Calculated properties

formula & system & functional & remark & result \\
\hline
S interstitial solute at the 70° (10 -6 -4 1)/(8 -6 -2 -9) asymmetric GB in hcp-Ru & site ranked 11 of 76 by stability with a machine-learned interatomic potential (1 = most stable), 0.99 solute atoms/nm² & RPBE & not checked against measurements & segregation energy from its most stable site in bulk Ru (negative if bound) -2.39 eV \\
GaN & Cr interstitial (Crᵢ), dopant-favourable growth limit, μ_Cr − μ_Cr(elemental) = -0.46 eV & r2SCAN with HSE06 band edges & a lower state may be missing; not checked against measurements & formation energy with Fermi level at valence band top (charge +2) 1.87 eV; formation energy with Fermi level at valence band top (charge +1) 4.25 eV; formation energy with Fermi level at valence band top (charge 0) 7.14 eV \\
In(NMe2)3 adsorbed on bare amorphous InGaZnO4 & 0.86 intact molecules per nm² & r2SCAN+rVV10 & one small patch, and a learned potential made the glass & net Bader charge on the adsorbate 0.26 e; vacuum level shift on adsorption -1.59 eV \\
adsorbed Rh monomer on clean W₂N(001) in the tetragonal β-Mo₂N-type phase & surface reaction allowed & DFT-PBEsol & the same calculation in r2SCAN+rVV10 missed its lab check; it reacts with the surface, and a lower structure may well be missing; the surface is metastable, as it has a lower form & binding energy against the free atom (positive if bound) 6.79 eV \\
clean (100)-oriented TiN surface & reaction MoO2Cl2 → MoO2Cl* + Cl* at a full inhibitor layer of bis(dimethylamino)dimethylsilane (bound by SiMe2(NMe2)2 → SiC4H12N* + C2H6N*; 1.1 per nm²), surface cell area 1.78 nm² & optB88-vdW//r2SCAN+rVV10 & not checked against measurements; from a constrained structure, not a true saddle & transition-state energy (relative to the separated reactants) -3.25 eV; activation barrier (from the adsorbed state) 0.42 eV; shift of the transition-state energy by the inhibitor (inhibited less uninhibited surface, each at its best site) 0.24 eV \\
bcc Mo Σ3 (112)[1-10] symmetric tilt grain boundary containing Cu solute & one segregated atom for every 0.73 nm² of boundary & RPBE & only its sign in r2SCAN was checked against measurements & Rice-Wang change in the work of separation per solute atom (negative if embrittling) (solute left where the cleavage finds it) -0.78 eV \\
H₂O + F → HF + OH reaction with all species adsorbed on W(110) & - & harmonic transition-state theory on RPBE//rev-vdW-DF2 & - & log10 of the backward rate constant in s⁻¹ (300 °C, per site at unit coverages) 10.9 \\
amorphous InGaZnO_x (In/Ga/Zn molar ratio 2/1/1) & O atom (bonded to 3 In and 1 Ga; 2.62 Å from the defect) at an O vacancy holding two H (charge +2; as one H on metal and a hydroxyl; the missing O was bonded to 1 In, 1 Ga and 2 Zn; nearest metals In at 1.8 Å, Zn at 2.0 Å, Zn at 2.2 Å, Ga at 2.4 Å and Zn at 3.6 Å) & HSE06 on r2SCAN geometries & such values missed their lab check; a learned potential made the glass & quadrupole coupling C_Q of ¹⁷O 2.08 MHz \\